GaAl2P3 in P3m1, (11-20) surface plane, 9.7 Å film by PET-OMAD-S+D3(BJ) (machine-learned potential) -> γ_surf 1.3 J/m2
InAl4P3As2 in R3m, (11-20) surface plane, 4.0 Å film by PET-OMat-S (machine-learned potential) -> γ_surf 0.6 J/m2
HfC in P63mc, (11-20) surface, 9.5 Å film by PBEsol -> γ_surf 2.1 J/m2 [experimental value: HfC (phase not stated): mean surface energy 2.13 J/m² (1723 K, multiphase equilibrium)]
cinnabar CdTe in P3121, (10-10) surface, 17.0 Å film by PBEsol -> γ_surf 0.4 J/m2
LiYAlSi2 in Imm2, (100) surface plane, 6.0 Å film by PET-OMat-S (machine-learned potential) -> γ_surf 1.0 J/m2
ZrO2 in Pca2_1, (100) surface plane, 13.3 Å film by RPBE (remark: doubtful: it includes the strain energy of another functional's geometry) -> γ_surf 0.9 J/m2 [experimental value: ZrO2 (monoclinic, P21/c): mean surface energy 3.4 J/m² (surface enthalpy, anhydrous surface, averaged over facets, calorimetry on nanoparticles)]
CuP2 in P2_1/c, (001) surface plane, 13.7 Å film by PET-OMAD-S (machine-learned potential) -> γ_surf 1.3 J/m2
CdZn4Se5 in R3m, (11-20) surface, 4.0 Å film by PBEsol -> γ_surf 0.3 J/m2
GaAlN2 in Pmn2_1, (100) surface plane, 9.5 Å film by PET-OMAD-S (machine-learned potential) -> γ_surf 2.1 J/m2
NiAl in R-3m, (11-20) surface plane, 8.2 Å film by LDA (remark: doubtful: it includes the strain energy of another functional's geometry) -> γ_surf 2.0 J/m2
Ta2NbSi6 in C222, (001) surface, 19.7 Å film by r2SCAN -> γ_surf 2.6 J/m2
TaNbFe4Al2 in R-3m, (11-20) surface plane, 10.4 Å film by MACE-MPA-0 (machine-learned potential) -> γ_surf 2.1 J/m2